Simulation summary

bare β-Si3N4(0001), N atom (in C2H6N; bonded to 2 C, and to Si of the surface) of reacted Ti(NMe2)4 (split into C6H18N3Ti (on N and Si) and C2H6N (on Si)), coverage 0.67 per nm²
functional: HSE06 ΔSCF on r²SCAN+rVV10 geometries
remark: its lab check passed, but had no case like this; the surface is metastable, as it has a lower form; other products may be lower
N 1s BE (vs. E_vac of the adsorbate-free surface, one-point calibration to experiment): 403.83 eV
ΔEB(N 1s) relative to the substrate line: 1.17 eV

hydroxylated (1̄11) surface of monoclinic HfO₂ with 2.3 terminal and 2.3 bridging OH groups per nm², N atom (bonded to O and Co) of intact adsorbed Co(CO)3(NO), surface coverage 0.76 nm⁻²
functional: HSE06 ΔSCF on r²SCAN+rVV10 geometries
remark: its lab check passed, but had no case like this; a bond of the surface opens
N 1s BE (vs. E_vac of the adsorbate-free surface, one-point calibration to experiment): 405.73 eV

pristine TiN(100), surface N atom (bonded to 5 Ti, and to W of the adsorbate; level with the adsorbate-free surface's top heavy atom) beside the adsorbed product of the step W(NtBu)2(NMe2)2 → W(NtBu)2(NMe2)* + NMe2*, surface coverage 0.86 nm⁻²
functional: r²SCAN ΔSCF on r²SCAN+rVV10 geometries
remark: its lab check passed, but had no case like this; the product may have lower forms
binding energy of the N 1s photoemission line (zero at the Fermi level, calibrated using one measured line): 397.72 eV
ΔEB(N 1s) relative to the substrate line: 0.50 eV
initial-state contribution to the N 1s core-level shift relative to the substrate peak: 0.49 eV
final-state (screening) contribution to the N 1s binding energy shift from the substrate line: 0.01 eV

pristine AlN(101̄0), surface N atom (bonded to 3 Al, and to Ge of the adsorbate; level with the adsorbate-free surface's top heavy atom) beside reacted GeH4 (split into GeH3 (on N) and H (on Al)), surface coverage 1.08 nm⁻²
functional: PBEsol ΔSCF on r²SCAN+rVV10 geometries
remark: its lab check passed, but had no case like this; other products may be lower
N 1s BE (vs. E_vac of the adsorbate-free surface, one-point calibration to experiment): 402.24 eV
ΔEB(N 1s) relative to the substrate line: 0.89 eV

α-cristobalite-type SiO₂(101) with a surface fluorine concentration of 4.9 × 10¹⁸ atoms m⁻², N atom (in C2H6N; bonded to 2 C, and to Si of the surface) of reacted Zr(NMe2)4 (split into C6H18FN3Zr (with F from the slab, on O and Si) and C2H6N (on Si)), surface coverage 0.61 nm⁻²
functional: PBEsol ΔSCF on r²SCAN+rVV10 geometries
remark: its lab check passed, but had no case like this; other products may be lower
N 1s BE (vs. E_vac of the adsorbate-free surface, one-point calibration to experiment): 405.22 eV

clean monoclinic ZrO₂(1̄11) slab, N atom (in C2H6N; bonded to 2 C, and to Zr of the surface; N-C 1.43 to 1.45 Å, N-surface Zr 2.13 Å) of the adsorbed product of the step Hf(NMe2)3* → Hf(NMe2)2* + NMe2* (earlier: Hf(NMe2)4 dissociates at its bond to NMe2), surface coverage 0.75 nm⁻²
functional: HSE06 ΔSCF on r²SCAN+rVV10 geometries
remark: its lab check passed, but had no case like this; the product may have lower forms
N 1s BE (vs. E_vac of the adsorbate-free surface, one-point calibration to experiment): 402.68 eV

clean (111) surface of copper, N atom (bonded to 2 C and P; one of 3 alike) of intact adsorbed P(NMe2)3, surface coverage 1.14 nm⁻²
functional: PBEsol ΔSCF on r²SCAN+rVV10 geometries
remark: its lab check passed, but had no case like this; the hole is probably overscreened in this small cell
binding energy of the N 1s photoemission line (zero at the Fermi level, calibrated using one measured line): 399.46 eV

Ru(0001) with 1 ML of H in fcc sites, N atom (in a molecule with no bond to the surface; bonded to 2 C and Hf; one of 3 alike) of intact adsorbed HfCp(NMe2)3, surface coverage 0.99 nm⁻²
functional: RPBE ΔSCF on r²SCAN+rVV10 geometries
remark: its lab check passed, but had no case like this; at best metastable, as a reacted form is lower
binding energy of the N 1s photoemission line (zero at the Fermi level, calibrated using one measured line): 397.30 eV